Calculated properties

HISS gives ZrCrSb [Pnma] a maximum local spin moment of 3.937 μ_B.
PBEsol gives La3Y2LuO9 [P3m1] (-2.25% biaxial strain in the (10-10) plane) an electron effective mass m* of 1.88 m_0.
MACE-MPA-0+D3(BJ) (machine-learned potential) predicts that YLuTa₂N₄O₂ [Fmm2] has a ΔH_f of -2.01 eV per atom.
LAK predicts that Ti₂MoN₃ [Immm] has a density of states within about 0.2 eV of the Fermi energy of 0.406 states/eV per atom.
M06-HF predicts that CuAlSiTe₄ [I4̄] (-3% (001) biaxial strain, out-of-plane dimension fixed) has a computed energy band gap of 5.99 eV.
r2SCAN predicts that LaRu4Sb12 [Im-3] has an atomic volume of 23.9 Å³/atom.
r2SCAN predicts that Hg3Zn4Te7 [R3m] (-4.5% biaxial strain in the (0001) plane, other dimensions held) has an energy difference ΔE with respect to the unstrained lattice of 45.95 meV per atom and a half-trace of the in-plane stress tensor (compression negative) of -5.677 GPa.
PBEsol predicts that NiCoGe [I4mm] (remark: doubtful) has a density of states within about 0.2 eV of the Fermi energy of 0.937 states/eV per atom and a maximum local spin moment of 0.353 μ_B.
r2SCAN gives Si₄CSn₃ [Pmm2] (-2% isotropic strain within the (001) plane) a maximum distance from Si to its first-shell neighbors of 2.543 angstrom and a strain perpendicular to the (001) plane of 1.605 %.
r2SCAN predicts that Co₄LiGaGe₂ [P4/mmm] has a density of states within about 0.2 eV of the Fermi energy of 0.569 states/eV per atom.
HSE06 gives Pd₂Cu₂Sn [C2/m] (+3% isotropic strain within the (001) plane) a density of states within about 0.2 eV of the Fermi energy of 0.295 states/eV per atom.
optB88-vdW predicts that Hf₂ZrGe₂ [P4/mbm] (remark: doubtful: it includes the strain energy of another functional's geometry) has a ΔH_f of -0.66 eV per atom.
r2SCAN predicts that MgHfPtZn [P42/mmc] (+1.2% biaxial strain in the (001) plane) has a strain perpendicular to the (001) plane of -1.744 %.
PBEsol gives BaScCuSe₃ [Cmcm] (under uniaxial strain of +3% in the [100] direction, other dimensions fixed) an electron effective mass m* of 0.70 m_0.
r2SCAN predicts that WMo₇ [Fm3̄m] has a ΔH_f of 0.49 eV per atom.
PET-OMAD-S (machine-learned potential) gives YZnGa [P6₃/mmc] a ΔH_f of -0.61 eV per atom.